First-principles data

hydroxylated α-Al2O3(0001) (15.3 bridging OH nm⁻²), reaction O-H* + O-Sn(OH)3* → (O)2Sn(OH)2* + H2O (condensation; following O-H* + SnCl4 → O-SnCl3* + HCl and then O-SnCl3* + H2O → O-SnCl2(OH)* + HCl and then O-SnCl2(OH)* + H2O → O-SnCl(OH)2* + HCl and then O-SnCl(OH)2* + H2O → O-Sn(OH)3* + HCl; the grafted Sn is bonded to one O and two OH of the surface), 1.37 nm² cell | HSE06-D3(BJ)//r2SCAN+rVV10 (remark: not checked against measurements; a higher saddle may lie on the way) | energy barrier: 0.62 eV | reverse activation energy relative to the adsorbed products: 0.21 eV | overall barrier for reaction and desorption, taken as the largest uphill energy difference from any earlier to any later state: 1.41 eV
reaction SiH2Cl2* → SiHCl2* + H* on Ru/Si-terminated CsCl-type RuSi(110) precovered with 14.4 Si per nm², 0.97 nm² cell | rev-vdW-DF2 (remark: this method missed its lab check on clean surfaces' barriers; it binds differently on the clean surface) | transition-state energy relative to that on the clean surface, both referenced to the gas phase: 1.75 eV
amorphous indium gallium zinc oxide with an atomic ratio of In:Ga:Zn = 3:2:1, O atom (bonded to 2 Ga and 1 Zn; 2.23 Å from the defect) at interstitial H (charge +1; as a hydroxyl; nearest metals Ga at 2.4 Å, Zn at 2.7 Å, In at 2.7 Å, Ga at 2.8 Å and In at 3.2 Å) | LAK on r2SCAN geometries (remark: such values missed their lab check; a learned potential made the glass) | oxygen-17 quadrupolar coupling C_Q: 5.50 MHz
reaction SiH3CH3* → CH3* + SiH3* on Si-terminated CoSi2(111) precovered with 5.4 CH3 per nm², 1.12 nm² cell | optB88-vdW//rev-vdW-DF2 (remark: the same calculation in rev-vdW-DF2 missed its lab check on clean surfaces' barriers; the surface itself rearranges) | energy barrier for the surface reaction from the adsorbed initial state: 1.87 eV | transition-state energy relative to the gas-phase reactant: 1.42 eV
monoclinic hafnium oxide, V_Hf-S_O, charge -1, spin 1/2, on the O site with 3 Hf at a mean 2.08 Å, about C1 symmetry, nucleus: Hf with 6 O at 1.96 to 2.24 Å and 1 S at 2.77 Å, 2.77 Å from the atom with the most spin | PBEsol on HSE06 geometries (remark: this charge is never the stable one) | ∫(ρ↑ − ρ↓) dV over the atom's Voronoi cell: 0.004 electrons
complex formation equilibrium C2H3N3 + [Cd(C2H3N3)(H2O)5]²⁺ ⇌ [Cd(C2H3N3)2(H2O)4]²⁺ + H2O in aqueous medium, ligand, in any protonation state: 1,2,4-triazole | r2SCAN-D4/SMD//B3LYP-D4 with no outer waters (remark: the same calculation in ωB97M-V/SMD missed its lab check; the method's mean absolute error on like measurements is 10.1 log units) | decadic logarithm of the complexation constant at 25 °C: 0.0
Ir(C2H4)Cp adsorbed on Ir(211) precovered with 4.4 CO per nm², 1.82 nm² cell | RPBE//rev-vdW-DF2 (remark: the same calculation in rev-vdW-DF2 missed its lab check on clean surfaces; the clean surface's cell may differ in width) | adsorption energy relative to that on the clean surface (positive = destabilized): 0.98 eV
(101)-oriented alpha-cristobalite SiO2 with 4.9 Q3 Si-OH surface sites per nm², band of the bend of OH bonded to Si (mixed with the Si-O stretch of OH bonded to Si; motion of the slab's own bonds; the lower in wavenumber of 2 such; one mode per cell) at the reacting site after the step O-H* + Hf(MeCp)2Me(OMe) → O-Hf(MeCp)Me(OMe)* + MeCpH, 1.6 nm² cell | r2SCAN+rVV10 (remark: the product may have lower forms) | relative weight of the specified vibration in the band: 49 %
diamond-cubic Ge (Fd-3m), N on Ge's site next to a vacancy of Ge, at the measured lattice, charge 0, spin 1/2, about Cs symmetry, nucleus: Ge with 3 Ge at 2.45 to 2.47 Å, with the most spin | HSE06 (remark: probably depends on the cell's size; sensitive to the k-mesh) | ∫(ρ↑ − ρ↓) dV over the atom's Voronoi cell: 0.357 electrons | PAW-sphere s spin population of the atom: 0.049 electrons | p-projected spin magnetization within the atom's PAW sphere: 0.158 electrons | d-projected spin magnetization within the atom's PAW sphere: -0.001 electrons
bixbyite In2O3 (Ia-3), Mo on In's site next to interstitial F, charge 0, spin 1, on the In site with 6 O at a mean 2.19 Å, about C1 symmetry, nucleus: In with 6 O at 2.11 to 2.21 Å, 3.41 Å from the atom with the most spin | HSE06 (remark: the isotropic part lacks core polarization) | smallest-magnitude principal component of the indium-115 hyperfine interaction: 72.0 MHz | principal ¹¹⁵In hyperfine coupling constant of intermediate magnitude: 72.2 MHz | principal ¹¹⁵In hyperfine coupling constant of largest magnitude: 74.9 MHz
the third transition state in the aqueous cleavage of the Si-O bond of Si(CH3)2(OH)-OSi(OH)3 (a cluster model of a low-k organosilicate) by H2PO4⁻, 3 further explicit waters, etchant at 1 mol/L, associative path; at this point: Si-O breaks and 2 H transfers | ωB97M-V/SMD//B3LYP-D4 | Wiberg bond order (WBO) of the silicon–oxygen bond to the leaving group: 0.32 | charge of the central Si in Knizia's intrinsic atomic orbital scheme: 1.66 e | partial charge on the leaving oxygen from intrinsic atomic orbital analysis: -1.01 e
rhombohedral lanthanum aluminate (R-3c), Sc_Al, in its lowest form at each charge | HSE06 (remark: rough, as the host's stress is far from linear; the supercell may bias an open shell's anisotropy; not checked against measurements) | CTL (+1/0) referenced to the valence band edge, cell volume changed hydrostatically by -1.5%: 0.098 eV | CTL (+1/0) referenced to the valence band edge, cell volume changed hydrostatically by +1.5%: 0.127 eV | (+1/0) charge transition level above the VBM at +2% biaxial strain in the (001) plane: 0.131 eV | CTL (+1/0) from the valence band edge at -1% strain, [100] uniaxial loading, most favourable orientation: 0.014 eV | CTL (+1/0) from the valence band edge at +1% strain, [100] uniaxial loading, most favourable orientation: 0.089 eV